Simulation summary

Compound & Space group & System & Method & Remark & Substitution energy [eV] \\
\hline
Ca$_3$Pt$_2$Rh$_2$Ge$_4$ & C2/m & Sn atom occupying a Ge lattice site (SnGe) (3-fold site), sublattice concentration 1/12 & AM05 & doubtful: it includes the strain energy of another functional's geometry & 0.51 \\
SrNbNO$_2$ & P4mm & Y atom occupying a Sr lattice site (YSr), sublattice concentration 1/8 & r2SCAN & - & -0.23 \\
ordered Ga$_{0.25}$Al$_{0.75}$As$_{0.5}$Sb$_{0.5}$ & P3m1 & Cd atom occupying a Ga lattice site (CdGa), sublattice concentration 1/4 & SCAN & doubtful: it includes the strain energy of another functional's geometry & 0.48 \\
ZnCN$_2$ & C2 & As atom occupying a N lattice site (AsN), sublattice concentration 1/16 & PBEsol & - & 2.40 \\
A15 Ti$_3$Pd & - & Nb atom occupying a Ti lattice site (NbTi), sublattice concentration 1/24 & HSE06 & - & -0.03 \\
BaAu$_2$SiSe$_4$ & I222 & Ga atom occupying a Si lattice site (GaSi), sublattice concentration 1/4 & PET-OMAD-S (machine-learned potential) & - & -0.21 \\
Sr2ZnAl3 & Cm & Ca substituting for Sr (site 2 of 2), 1 in 8 & N12 & doubtful: it includes the strain energy of another functional's geometry & -0.15 \\
NbCoB2 & Pnma & Rh substituting for Co, 1 in 8 & r2SCAN+rVV10 & - & 0.52 \\
CuAl7 & P4/mmm & Co substituting for Cu, 1 in 4 & SOGGA11 & doubtful: it includes the strain energy of another functional's geometry & -0.64 \\
MnGa$_2$S$_3$Te & P1 & Zn atom occupying a Ga lattice site (ZnGa) (site 1 of 2), sublattice concentration 1/10 & SOGGA & doubtful: it includes the strain energy of another functional's geometry & 0.70 \\
B2 IrAl & - & Sb atom occupying an Al lattice site (SbAl), sublattice concentration 1/16 & LDA & doubtful: it includes the strain energy of another functional's geometry & 4.36 \\
Ti3NiS6 & P-31c & Zr substituting for Ti (site 2 of 2), 1 in 12 & PBEsol & - & -0.22 \\
L12-ordered CrPt$_3$ & - & Zr atom occupying a Cr lattice site (ZrCr), sublattice concentration 1/8 & r2SCAN & - & -3.01 \\
wurtzite ZnSe & P6$_3$mc & C atom occupying a Se lattice site (CSe), sublattice concentration 1/18 & r2SCAN & - & 6.03 \\
Ga$_4$Al$_2$PAs$_5$ & R3 & N atom occupying a P lattice site (NP), sublattice concentration 1/4 & HSE06 & doubtful: it includes the strain energy of another functional's geometry & 1.37 \\
monoclinic Ga$_2$S$_3$ & - & Na atom occupying a Ga lattice site (NaGa) (site 2 of 2), sublattice concentration 1/12 & r2SCAN & - & 0.92 \\